Computed values

formula	theory	result
ruthenium (11-22) grain boundary containing interstitial carbon (site 1) and interstitial oxygen (site 3)	r2SCAN (our DFT code, on a learned potential's structure, cutoff ev: 650, mesh ang: 32)	grain boundary segregation energy per defect -0.71 eV; grain boundary energy -0.16 J/m2
Mo Σ13(134) GB with the atom at its compressed site removed (2× supercell)	HSE06 (our DFT code, on a learned potential's structure, coarse mesh)	grain boundary segregation energy per defect -0.177 eV; grain boundary energy 3.216 J/m2
O-substituted (10-11) grain boundary of Ru (small-volume site)	r2SCAN (VASP, on a learned potential's structure, mesh ang: 45)	grain boundary segregation energy per defect -1.35 eV; grain boundary energy -1.07 J/m2
a Σ3(111) grain boundary in Mo with S for its roomy atom	r2SCAN (VASP, on a learned potential's structure, cutoff ev: 450, mesh ang: 32, semicore: True)	grain boundary segregation energy per defect -2.56 eV; grain boundary energy -0.3 J/m2
Σ5(210) grain boundary of Cu doped interstitially with S at site 1	r²SCAN	grain boundary segregation energy per defect -1.25 eV; grain boundary energy -0.39 J/m2; GB excess volume 1.35 Å; area-specific resistance (ASR) 0.847 fΩ m²
(10-11) grain boundary in Ru with interstitial C at site 2	LDA (VASP, on a learned potential's structure, mesh ang: 32)	grain boundary segregation energy per defect -0.74 eV; grain boundary energy -0.27 J/m2
a (10-12) grain boundary in Ru with S for its tight atom	LDA (Quantum ESPRESSO, on a learned potential's structure, mesh ang: 32)	grain boundary segregation energy per defect -1.85 eV
Mo Σ3(111) GB + O (interstitial, site 2)	r2SCAN (VASP, on a learned potential's structure, cutoff ev: 450, mesh ang: 32, semicore: True)	grain boundary segregation energy per defect -2.48 eV; grain boundary energy -0.22 J/m2
Cu Σ5(210) GB + C_i (site 2, ×2 cell)	HSE06 (our DFT code, on a learned potential's structure, coarse mesh)	grain boundary segregation energy per defect -0.79 eV; grain boundary energy 0.41 J/m2